DFT results

the gas-phase abstraction SiH3N(CH3)2 + H → SiH3N(CH2)(CH3) + H2 by r²SCAN-D4//ωB97X-D3(BJ) -> enthalpy of reaction at 298 K -63.9 kJ mol⁻¹
gas-phase reaction Al(Me-amd)(C2H5)2 → Al(Me-amd) + CH3CH2CH2CH3, Me-amd: N,N'-dimethylacetamidinate by PBE0-D3(BJ) (remark: not checked against measurements) -> reaction enthalpy at 298 K 151.3 kJ mol⁻¹, molar reaction entropy at 298 K, 1 bar 164 J/(mol K)
gas-phase reaction cyclo[CH(SiCl3)CHCHCHCH] → cyclo[C(SiCl3)CHCHCHCH] + H by r²SCAN+rVV10//PBE0-D3(BJ) (remark: not checked against measurements) -> reaction enthalpy at 298 K 328.5 kJ mol⁻¹
gas-phase reaction NbCl4 → NbCl3 + Cl by r²SCAN-D4//PBE0-D3(BJ) (remark: not checked against measurements) -> reaction enthalpy at 298 K 414.7 kJ mol⁻¹
gas-phase abstraction Ir(MeCp)(chd) + Cl → Ir(cyclo[C(CH2)CHCHCHCH])(chd) + HCl, chd: 1,3-cyclohexadiene by PBE0-D3(BJ)//ωB97X-D3(BJ) (remark: the same calculation in ωB97M-V missed its lab check on transition metals' reaction enthalpies) -> enthalpy of reaction at 298 K -51.2 kJ mol⁻¹
gas-phase reaction Sc(NMe2)3 + NH3 → Sc(NH2)(NMe2)2 + HNMe2 by CCSD(T)//PBE0-D3(BJ) (remark: not checked against measurements) -> reaction enthalpy at 298 K 1.4 kJ mol⁻¹
gas-phase reaction Ru(C2H5)Cp(CO)2 + cyclo[NHSiH2NHSiH2] → Ru(NHSiH2NHSiH2CH2CH3)Cp(CO)2, second reactant: a molecular model of a silazane ring of two Si; surface modeled: silicon nitride by r²SCAN-D4//ωB97X-D3(BJ) (remark: not checked against measurements; a structure keeps a stray imaginary mode) -> enthalpy of reaction at 298 K -24.5 kJ mol⁻¹
gas-phase reaction Ga(NEt2)3 + HF → GaF(NEt2)2 + HNEt2 by r²SCAN-D4//PBE0-D3(BJ) (remark: not checked against measurements) -> reaction enthalpy at 298 K -68.4 kJ mol⁻¹